formula  case  theory  remark  result
bare RuAl(110) surface  surface Al atom (bonded to 6 Ru and 4 Al, and to Pt of the adsorbate; 0.2 Å below the adsorbate-free surface's top heavy atom; one of 2 alike) beside intact adsorbed Pt(MeCp)Me3, coverage 1.00 per nm²  PBEsol ΔSCF on r2SCAN+rVV10 geometries  its lab check passed, but had no case like this; partly dissociated, with a bond stretched by over 18%; its calibration, in a metal, may not carry over; at best metastable, as a reacted form is lower  Al 2p3/2 core-electron binding energy (CEBE) from E_F on a scale anchored to one measured line 71.85 eV
hydroxylated α-Al2O3(0001) slab carrying 15.3 bridging OH groups per square nanometer of surface  Al atom (in AlHO; bonded to O, and to 3 O of the surface) of the adsorbed product of the step (O)2AlMe* + H2O → (O)2Al(OH)* + CH4 (earlier: AlMe3 monomer binds at O-H and loses Me as CH4, then the grafted group loses Me as CH4 to another O-H), coverage 0.73 per nm²  PBEsol ΔSCF on r2SCAN+rVV10 geometries  its lab check passed, but had no case like this; its calibration, in a metal, may not carry over; the product may have lower forms  Al 2p3/2 BE (vs. E_vac of the adsorbate-free surface, one-point calibration to experiment) 77.63 eV
bare Al(111)  surface Al atom (bonded to 6 Al, and to F of the adsorbate; 0.4 Å above the adsorbate-free surface's top heavy atom) beside adsorbed atomic F, coverage 0.91 per nm²  r2SCAN ΔSCF on r2SCAN+rVV10 geometries  its lab check passed, but had no case like this  Al 2p3/2 core-electron binding energy (CEBE) from E_F on a scale anchored to one measured line 72.94 eV; XPS chemical shift of Al 2p3/2 from the substrate component 0.29 eV; initial-state contribution to the Al 2p3/2 core-level shift relative to the substrate peak 0.02 eV; Al 2p3/2 core-level shift from the substrate line (final-state part only) 0.27 eV
bare NiAl(110) surface  surface Al atom (bonded to 6 Ni and 2 Al, and to 2 O of the adsorbate; 0.3 Å above the adsorbate-free surface's top heavy atom) beside reacted O3 (split into 3 × O (on Al and Ni)), coverage 1.08 per nm²  RPBE ΔSCF on r2SCAN+rVV10 geometries  its lab check passed, but had no case like this; its calibration, in a metal, may not carry over; other products may be lower  Al 2p3/2 core-electron binding energy (CEBE) from E_F on a scale anchored to one measured line 73.08 eV
silanol-terminated α-quartz SiO2(0001) slab (geminal SiOH: 9.7 nm⁻²)  Al atom (bonded to 3 C, and to O of the surface) of intact adsorbed AlMe3, coverage 0.70 per nm²  HSE06 ΔSCF on r2SCAN+rVV10 geometries  its lab check passed, but had no case like this; its calibration, in a metal, may not carry over  Al 2p3/2 BE (vs. E_vac of the adsorbate-free surface, one-point calibration to experiment) 77.84 eV
bare AlN(10-10) surface  surface Al atom (bonded to 3 N, and to O of the adsorbate; level with the adsorbate-free surface's top heavy atom) beside intact adsorbed CO2, coverage 1.08 per nm²  PBEsol ΔSCF on r2SCAN+rVV10 geometries  its lab check passed, but had no case like this; its calibration, in a metal, may not carry over  Al 2p3/2 BE (vs. E_vac of the adsorbate-free surface, one-point calibration to experiment) 78.99 eV
Si(100)-(2×1), with one F on each dimer atom  Al atom (in AlCl2; bonded to 2 Cl, and to 2 F of the surface) of reacted AlCl3 (split into AlCl2F (with F from the slab, on F) and Cl (on Si)), coverage 0.85 per nm²  r2SCAN ΔSCF on r2SCAN+rVV10 geometries  its lab check passed, but had no case like this; its calibration, in a metal, may not carry over; other products may be lower  Al 2p3/2 BE (vs. E_vac of the adsorbate-free surface, one-point calibration to experiment) 81.44 eV